1. Ba2Bi2S5 in C2/m: r²SCAN + SOC (remark: The undoped crystal's own electrons and holes change the coefficient by 10 μV/K or more up to 10¹⁸ per cm³ at 900 K, and the second set's often at heavier doping and lower temperature too. Those values hang on the gap, and on giving electrons and holes the same relaxation time. r2SCAN usually makes a gap too narrow. HSE06 gives these bands a gap of 1.28 eV) electrical conductivity per relaxation time σ/τ of the undoped material in its most conductive direction at 600 K 0.00049 ×10¹⁸ per Ω m s, electrical conductivity per relaxation time σ/τ of the undoped material in its most conductive direction at 900 K 0.028 ×10¹⁸ per Ω m s, second-highest principal conductivity over scattering time at 600 K without doping 0.00043 ×10¹⁸ per Ω m s, second-highest principal conductivity over scattering time at 900 K without doping 0.026 ×10¹⁸ per Ω m s, electrical conductivity divided by relaxation time (undoped, third-best conducting axis, 600 K) 8.4e-05 ×10¹⁸ per Ω m s, electrical conductivity divided by relaxation time (undoped, third-best conducting axis, 900 K) 0.0058 ×10¹⁸ per Ω m s
2. cubic BaBiO3 in Fm-3m: r²SCAN + SOC (remark: The undoped crystal's own electrons and holes change the coefficient by 10 μV/K or more up to 10²⁰ per cm³ at 300 K, up to 10²¹ at 600 K and up to 10²¹ at 900 K, and the second set's often at heavier doping and lower temperature too. Those values, of which some even have their sign reversed, hang on the overlap, and on giving electrons and holes the same relaxation time. r2SCAN can close a real gap. HSE06 gives these bands a gap of 0.26 eV) undoped electrical conductivity over relaxation time at room temperature 13 ×10¹⁸ per Ω m s, undoped electrical conductivity over relaxation time at 600 K 22 ×10¹⁸ per Ω m s, undoped electrical conductivity over relaxation time at 900 K 31 ×10¹⁸ per Ω m s
3. BiAsTeSe2 in R3m, rhombohedral: HSE06 + SOC undoped electrical conductivity over relaxation time at room temperature 0.0057 ×10¹⁸ per Ω m s, undoped electrical conductivity over relaxation time at 600 K 0.21 ×10¹⁸ per Ω m s, undoped electrical conductivity over relaxation time at 900 K 1.0 ×10¹⁸ per Ω m s
4. Ca4Hf4O11 in Pm, monoclinic: HSE06 + SOC electrical conductivity per relaxation time σ/τ of the undoped material in its most conductive direction at 900 K 0.00056 ×10¹⁸ per Ω m s, second-highest principal conductivity over scattering time at 900 K without doping 0.00053 ×10¹⁸ per Ω m s, electrical conductivity divided by relaxation time (undoped, third-best conducting axis, 900 K) 0.00019 ×10¹⁸ per Ω m s
5. Cu2ZnSnS4 in P-42c, tetragonal: HSE06 + SOC undoped conductivity σ along lattice vector a divided by scattering time τ at 900 K 0.0023 ×10¹⁸ per Ω m s, ratio of c-axis electrical conductivity to relaxation time at 900 K without doping 0.0022 ×10¹⁸ per Ω m s
6. Hg3BeSe4 in I-42m, tetragonal: HSE06 + SOC undoped electrical conductivity over relaxation time at 600 K 0.0030 ×10¹⁸ per Ω m s, undoped electrical conductivity over relaxation time at 900 K 0.059 ×10¹⁸ per Ω m s
7. CaZn2Sb2 in P-3m1: HSE06 + SOC undoped electrical conductivity over relaxation time at room temperature 0.0068 ×10¹⁸ per Ω m s, undoped electrical conductivity over relaxation time at 600 K 0.33 ×10¹⁸ per Ω m s, undoped electrical conductivity over relaxation time at 900 K 1.6 ×10¹⁸ per Ω m s
8. CuScHfSe4 in Imma: HSE06 + SOC undoped conductivity σ along lattice vector a divided by scattering time τ at room temperature 0.00011 ×10¹⁸ per Ω m s, undoped conductivity σ along lattice vector a divided by scattering time τ at 600 K 0.029 ×10¹⁸ per Ω m s, undoped conductivity σ along lattice vector a divided by scattering time τ at 900 K 0.25 ×10¹⁸ per Ω m s, intrinsic b-axis conductivity normalised by the relaxation time τ at room temperature 0.00011 ×10¹⁸ per Ω m s, intrinsic b-axis conductivity normalised by the relaxation time τ at 600 K 0.030 ×10¹⁸ per Ω m s, intrinsic b-axis conductivity normalised by the relaxation time τ at 900 K 0.26 ×10¹⁸ per Ω m s
9. DyCuOSe in P4/nmm, tetragonal: r²SCAN + SOC undoped electrical conductivity over relaxation time at 900 K 0.00021 ×10¹⁸ per Ω m s
10. Cu2HgSiSeS3 in Cm, monoclinic: HSE06 + SOC undoped electrical conductivity over relaxation time at 900 K 0.0013 ×10¹⁸ per Ω m s
11. CaBi2Te4 in R-3m: HSE06 + SOC undoped electrical conductivity over relaxation time at room temperature 0.038 ×10¹⁸ per Ω m s, undoped electrical conductivity over relaxation time at 600 K 0.46 ×10¹⁸ per Ω m s, undoped electrical conductivity over relaxation time at 900 K 1.3 ×10¹⁸ per Ω m s
12. RuPSe in P2_1/c, monoclinic: HSE06 + SOC undoped electrical conductivity over relaxation time at 600 K 0.0023 ×10¹⁸ per Ω m s, undoped electrical conductivity over relaxation time at 900 K 0.058 ×10¹⁸ per Ω m s